Simulation summary

We ran r²SCAN+rVV10 on a surface Rh atom (bonded to 9 Rh, and to C of the adsorbate; 0.1 Å above the adsorbate-free surface's top heavy atom) beside intact adsorbed CF3COOH on adsorbate-free Rh(111) (coverage 1.01 per nm²) and found that its shortest bond length Rh-Rh is 2.68 Å, its longest bond length Rh-Rh is 2.73 Å and its bond length Rh-C (to the adsorbate) is 2.06 Å.